Computed values

scalar-relativistic PBE0 run on pair of neutral Y and Pd atoms in vacuum, classical trajectories on the repulsive branch of the lowest potential curve found, at the stated c.m. energy (remark: not checked against measurements) finished: cross section for momentum transfer at an energy of 100 eV = 4.58 Å², cross section for momentum transfer at an energy of 300 eV = 3.03 Å², cross section for momentum transfer at an energy of 1000 eV = 1.76 Å², cross section for momentum transfer at an energy of 3000 eV = 0.928 Å²
scalar-relativistic CCSD(T) run on pair of neutral Fe and Ta atoms in vacuum, classical trajectories on the repulsive branch of the lowest potential curve found, at the stated c.m. energy (remark: not checked against measurements; less sure, as one determinant describes the pair poorly) finished: cross section for momentum transfer at an energy of 100 eV = 3.79 Å², cross section for momentum transfer at an energy of 300 eV = 2.55 Å²
scalar-relativistic CCSD(T) run on pair of neutral Sb and Cs atoms in vacuum, classical trajectories on the repulsive branch of the lowest potential curve found, at the stated c.m. energy (remark: not checked against measurements) finished: cross section for momentum transfer at an energy of 100 eV = 6.31 Å², cross section for momentum transfer at an energy of 300 eV = 3.91 Å², cross section for momentum transfer at an energy of 1000 eV = 2.17 Å², cross section for momentum transfer at an energy of 3000 eV = 1.15 Å²
scalar-relativistic MP2 run on pair of neutral Mg and Sb atoms in vacuum, classical trajectories on the repulsive branch of the lowest potential curve found, at the stated c.m. energy (remark: not checked against measurements; less sure, as one determinant describes the pair poorly) finished: cross section for momentum transfer at an energy of 100 eV = 3.79 Å², cross section for momentum transfer at an energy of 300 eV = 2.28 Å², cross section for momentum transfer at an energy of 1000 eV = 1.14 Å²
scalar-relativistic Hartree-Fock run on an isolated pair of neutral Li and O atoms, lowest electronic state found, classical scattering by the repulsive part of the potential, by centre-of-mass energy (remark: not checked against measurements) finished: cross section for momentum transfer at an energy of 100 eV = 0.824 Å², cross section for momentum transfer at an energy of 300 eV = 0.354 Å², cross section for momentum transfer at an energy of 1000 eV = 0.123 Å², cross section for momentum transfer at an energy of 3000 eV = 0.0355 Å²
scalar-relativistic PBE0 run on pair of neutral Ga and Te atoms in vacuum, classical trajectories on the repulsive branch of the lowest potential curve found, at the stated c.m. energy (remark: not checked against measurements) finished: cross section for momentum transfer at an energy of 100 eV = 4.55 Å², cross section for momentum transfer at an energy of 300 eV = 2.92 Å², cross section for momentum transfer at an energy of 1000 eV = 1.64 Å², cross section for momentum transfer at an energy of 3000 eV = 0.857 Å²
scalar-relativistic ωB97M-V run on pair of neutral Zn and I atoms in vacuum, classical trajectories on the repulsive branch of the lowest potential curve found, at the stated c.m. energy (remark: not checked against measurements) finished: cross section for momentum transfer at an energy of 100 eV = 4.52 Å², cross section for momentum transfer at an energy of 300 eV = 2.89 Å², cross section for momentum transfer at an energy of 1000 eV = 1.62 Å², cross section for momentum transfer at an energy of 3000 eV = 0.849 Å²
scalar-relativistic MP2 run on an isolated pair of neutral P and Ta atoms, lowest electronic state found, classical scattering by the repulsive part of the potential, by centre-of-mass energy (remark: not checked against measurements; less sure, as one determinant describes the pair poorly) finished: cross section for momentum transfer at an energy of 100 eV = 3.97 Å², cross section for momentum transfer at an energy of 300 eV = 2.45 Å², cross section for momentum transfer at an energy of 1000 eV = 1.28 Å²
scalar-relativistic r²SCAN run on an isolated pair of neutral As and Re atoms, lowest electronic state found, classical scattering by the repulsive part of the potential, by centre-of-mass energy (remark: not checked against measurements) finished: cross section for momentum transfer at an energy of 100 eV = 4.71 Å², cross section for momentum transfer at an energy of 300 eV = 3.02 Å², cross section for momentum transfer at an energy of 1000 eV = 1.71 Å², cross section for momentum transfer at an energy of 3000 eV = 0.960 Å²
scalar-relativistic Hartree-Fock run on pair of neutral Li and C atoms in vacuum, classical trajectories on the repulsive branch of the lowest potential curve found, at the stated c.m. energy (remark: not checked against measurements) finished: cross section for momentum transfer at an energy of 100 eV = 0.766 Å², cross section for momentum transfer at an energy of 300 eV = 0.326 Å², cross section for momentum transfer at an energy of 1000 eV = 0.102 Å², cross section for momentum transfer at an energy of 3000 eV = 0.0260 Å²
scalar-relativistic PBE0 run on pair of neutral He and Au atoms in vacuum, classical trajectories on the repulsive branch of the lowest potential curve found, at the stated c.m. energy (remark: not checked against measurements) finished: cross section for momentum transfer at an energy of 100 eV = 1.73 Å², cross section for momentum transfer at an energy of 300 eV = 0.928 Å², cross section for momentum transfer at an energy of 1000 eV = 0.408 Å², cross section for momentum transfer at an energy of 3000 eV = 0.163 Å²
scalar-relativistic PBE0 run on pair of neutral Sn and Sb atoms in vacuum, classical trajectories on the repulsive branch of the lowest potential curve found, at the stated c.m. energy (remark: not checked against measurements) finished: cross section for momentum transfer at an energy of 100 eV = 5.54 Å², cross section for momentum transfer at an energy of 300 eV = 3.63 Å², cross section for momentum transfer at an energy of 1000 eV = 2.07 Å², cross section for momentum transfer at an energy of 3000 eV = 1.12 Å²
scalar-relativistic CCSD(T) run on pair of neutral Mg and Ga atoms in vacuum, classical trajectories on the repulsive branch of the lowest potential curve found, at the stated c.m. energy (remark: not checked against measurements) finished: cross section for momentum transfer at an energy of 100 eV = 2.94 Å², cross section for momentum transfer at an energy of 300 eV = 1.74 Å², cross section for momentum transfer at an energy of 1000 eV = 0.843 Å², cross section for momentum transfer at an energy of 3000 eV = 0.386 Å²
scalar-relativistic r²SCAN run on pair of neutral Ga and Cs atoms in vacuum, classical trajectories on the repulsive branch of the lowest potential curve found, at the stated c.m. energy (remark: not checked against measurements) finished: cross section for momentum transfer at an energy of 100 eV = 4.93 Å², cross section for momentum transfer at an energy of 300 eV = 3.01 Å², cross section for momentum transfer at an energy of 1000 eV = 1.67 Å², cross section for momentum transfer at an energy of 3000 eV = 0.877 Å²
scalar-relativistic r²SCAN run on an isolated pair of neutral Se and Nb atoms, lowest electronic state found, classical scattering by the repulsive part of the potential, by centre-of-mass energy (remark: not checked against measurements) finished: cross section for momentum transfer at an energy of 100 eV = 4.63 Å², cross section for momentum transfer at an energy of 300 eV = 2.87 Å², cross section for momentum transfer at an energy of 1000 eV = 1.51 Å², cross section for momentum transfer at an energy of 3000 eV = 0.809 Å²
scalar-relativistic Hartree-Fock run on pair of neutral Ne and Ga atoms in vacuum, classical trajectories on the repulsive branch of the lowest potential curve found, at the stated c.m. energy (remark: not checked against measurements) finished: cross section for momentum transfer at an energy of 100 eV = 2.71 Å², cross section for momentum transfer at an energy of 300 eV = 1.60 Å², cross section for momentum transfer at an energy of 1000 eV = 0.745 Å², cross section for momentum transfer at an energy of 3000 eV = 0.339 Å²